When the gas-phase silylation Hf(N(CH3)2)4 + Si2H6 → Hf(N(CH3)2)3(SiH3) + SiH3N(CH3)2 is calculated with r2SCAN-D4//ωB97X-D3(BJ) (remark: not checked against measurements), the reaction enthalpy at 298 K is 37.9 kJ/mol. We ran CCSD(T)//ωB97X-D3(BJ) on the gas-phase formation of GaCl2F and HF from GaClF2 and HCl by protonolysis and found that its reaction enthalpy at 298 K is -31.5 kJ/mol. We ran PW6B95-D3(BJ)//ωB97X-D3(BJ) on the gas-phase abstraction Mo(PhMe)2 + OH → Mo(cyclo[C(CH2)CHCHCHCHCH])(PhMe) + H2O (remark: the same calculation in ωB97M-V missed its lab check on transition metals' reaction enthalpies) and found that its reaction enthalpy at 298 K is -115.3 kJ/mol. When the gas-phase oxygen transfer Mo(EtCp)2 + N2O → MoO(EtCp)2 + N2 is calculated with PBE0-D3(BJ)//ωB97X-D3(BJ) (remark: the same calculation in ωB97M-V missed its lab check on transition metals' reaction enthalpies), the reaction enthalpy at 298 K is -308.6 kJ/mol. When the gas-phase ligand-exchange reaction Hf(CH3O)4 + SiH3N(CH3)2 → Hf(N(CH3)2)(CH3O)3 + SiH3OCH3 is calculated with r2SCAN-D4//ωB97X-D3(BJ) (remark: not checked against measurements), the reaction enthalpy at 298 K is 29.5 kJ/mol. We ran ωB97M-V//ωB97X-D3(BJ) on the vapor-phase conversion of MoCl4 and GeH3 into MoCl3 and GeH3Cl by an abstraction mechanism (remark: this method missed its lab check on transition metals' reaction enthalpies) and found that its reaction enthalpy at 298 K is -87.3 kJ/mol, its Gibbs energy of reaction at 100 °C and 1 bar is -90.1 kJ/mol, its Gibbs energy of reaction at 200 °C and 1 bar is -90.9 kJ/mol, its Gibbs energy of reaction at 300 °C and 1 bar is -91.8 kJ/mol and its Gibbs energy of reaction at 400 °C and 1 bar is -92.6 kJ/mol. We ran ωB97M-V//ωB97X-D3(BJ) on the reaction of SnCl4 with Si2Cl6 to form Sn(SiCl3)Cl3 and SiCl4 in the gas phase (remark: not checked against measurements) and found that its reaction enthalpy at 298 K is -44.5 kJ/mol, its Gibbs energy of reaction at 100 °C and 1 bar is -46.7 kJ/mol, its Gibbs energy of reaction at 200 °C and 1 bar is -47.3 kJ/mol, its Gibbs energy of reaction at 300 °C and 1 bar is -47.9 kJ/mol and its Gibbs energy of reaction at 400 °C and 1 bar is -48.5 kJ/mol. When the protonolysis reaction ZrCl4 + CH3CH(CH3)OH → Zr(CH3CH(CH3)O)Cl3 + HCl in the gas phase is calculated with ωB97M-V//ωB97X-D3(BJ) (remark: this method missed its lab check on transition metals' reaction enthalpies), the reaction enthalpy at 298 K is -14.7 kJ/mol, the Gibbs energy of reaction at 100 °C and 1 bar is -10.7 kJ/mol, the Gibbs energy of reaction at 200 °C and 1 bar is -8.8 kJ/mol, the Gibbs energy of reaction at 300 °C and 1 bar is -6.9 kJ/mol and the Gibbs energy of reaction at 400 °C and 1 bar is -4.9 kJ/mol.